Computed values

Task: estimate the HSE06@PBE result for a sheet of GeS (on the lattice of GeSe).
Answer: valence band maximum below the vacuum level 5.71 eV

Task: estimate the HSE03 result for a sheet of GeSSe (remark: doubtful).
Answer: valence band maximum below the vacuum level 6.29 eV

Q: What does PBEsol give for a sheet of HfSeO (+0.5% biaxial strain in its plane) (remark: doubtful)?
A: The valence band maximum below the vacuum level is 3.63 eV.

Q: What does HSE06@PBE give for a free-standing 2D crystal of ordered W0.5Mo0.5O3 (+1% in-plane uniaxial strain perpendicular to the shortest lattice vector) (remark: doubtful)?
A: The valence band maximum below the vacuum level is 9.96 eV.

Task: estimate the WC result for a free-standing 2D crystal of TiSn3S8 (fixed ZrSn3S8 cell).
Answer: valence band maximum below the vacuum level 6.59 eV

Q: What does HSE03 give for a free-standing 2D crystal of ordered W0.5Mo0.5Te2 (uniaxial strain εxx = +6%, x ∥ shortest lattice vector)?
A: The valence band maximum below the vacuum level is 5.10 eV.

Task: estimate the r²SCAN+D3(BJ) result for a sheet of Bi2Te2Se (+2.4% biaxial strain in its plane).
Answer: valence band maximum below the vacuum level 5.78 eV

Q: What does PBE give for a free-standing 2D crystal of MoS2?
A: The valence band maximum below the vacuum level is 5.92 eV.

Task: estimate the PBE result for a free-standing 2D crystal of WMo2S4TeSe (under an in-plane biaxial strain of -1.5%) (remark: doubtful).
Answer: valence band maximum below the vacuum level 5.05 eV

Q: What does LDA give for a free-standing 2D crystal of MoSSe?
A: The valence band maximum below the vacuum level is 5.82 eV.

Task: estimate the vdW-DF result for a free-standing 2D crystal of BaSb2Te4 (fixed PbSb2Te4 cell).
Answer: valence band maximum below the vacuum level 5.42 eV

Task: estimate the HSE06 result for a free-standing 2D crystal of Cu2WS4 (+1% in-plane uniaxial strain perpendicular to the shortest lattice vector).
Answer: valence band maximum below the vacuum level 6.47 eV

Q: What does HSE06@PBE give for a free-standing 2D crystal of ZrSe2 (uniaxial strain of +6% in the sheet plane, transverse to the shortest primitive vector, no Poisson relaxation)?
A: The valence band maximum below the vacuum level is 6.03 eV.

Task: estimate the HSE06@PBE result for a free-standing 2D crystal of BiSb3Te6 (under an in-plane biaxial strain of +1%) (remark: doubtful: the k-points may have missed a band edge, or a crossing of bands).
Answer: valence band maximum below the vacuum level 5.26 eV

Q: What does r²SCAN+rVV10 give for a free-standing 2D crystal of SnSb2S2Te2 (remark: doubtful)?
A: The valence band maximum below the vacuum level is 4.60 eV.

Q: What does PBE give for a free-standing 2D crystal of MoO3 (under an in-plane biaxial strain of +0.75%)?
A: The valence band maximum below the vacuum level is 8.53 eV.

Task: estimate the BLYP result for a sheet of Sb2Te3.
Answer: valence band maximum below the vacuum level 5.00 eV

Task: estimate the PBE result for a sheet of Hf2S3Se.
Answer: valence band maximum below the vacuum level 6.02 eV

Q: What does LDA give for a sheet of BiAsSeTe2?
A: The valence band maximum below the vacuum level is 5.03 eV.

Q: What does LDA give for a free-standing 2D crystal of ordered Cd0.5Zn0.5Cl2?
A: The valence band maximum below the vacuum level is 8.16 eV.

Task: estimate the HSE06@PBE result for a free-standing 2D crystal of ordered W0.5Mo0.5S2 (-0.75% in-plane uniaxial strain perpendicular to the shortest lattice vector).
Answer: valence band maximum below the vacuum level 5.97 eV

Q: What does rSCAN give for a free-standing 2D crystal of Pt3SeS5 (remark: doubtful)?
A: The valence band maximum below the vacuum level is 6.71 eV.

Q: What does HSE06 give for a free-standing 2D crystal of W3S4Se2 (under an in-plane biaxial strain of +3%) (remark: doubtful)?
A: The valence band maximum below the vacuum level is 5.60 eV.

Task: estimate the PBE result for a free-standing 2D crystal of HfVSiGeTe8 (remark: doubtful).
Answer: valence band maximum below the vacuum level 4.58 eV

Task: estimate the WC result for a free-standing 2D crystal of WS2 (under an in-plane biaxial strain of -2%).
Answer: valence band maximum below the vacuum level 5.64 eV

Task: estimate the r²SCAN+rVV10 result for a sheet of ZrSSe (on the lattice of SnSSe) (remark: doubtful).
Answer: valence band maximum below the vacuum level 6.37 eV

Task: estimate the LAK result for a free-standing 2D crystal of In5SbSe9 (fixed Bi5SbSe9 cell).
Answer: valence band maximum below the vacuum level 5.94 eV

Task: estimate the PBEsol result for a free-standing 2D crystal of ordered W0.5Mo0.5Se2 (fixed WMoS4 cell).
Answer: valence band maximum below the vacuum level 5.10 eV

Q: What does HSE06@PBE give for a free-standing 2D crystal of HfSn2SSe5 (uniaxial strain εxx = -0.5%, x ∥ shortest lattice vector) (remark: doubtful)?
A: The valence band maximum below the vacuum level is 6.40 eV.

Q: What does r2SCAN give for a free-standing 2D crystal of SnS2?
A: The valence band maximum below the vacuum level is 7.13 eV.

Q: What does PBEsol give for a free-standing 2D crystal of InSbTe3 (remark: doubtful)?
A: The valence band maximum below the vacuum level is 5.22 eV.

Task: estimate the LDA result for a free-standing 2D crystal of HfSSe (under an in-plane biaxial strain of +1.5%) (remark: doubtful).
Answer: valence band maximum below the vacuum level 5.90 eV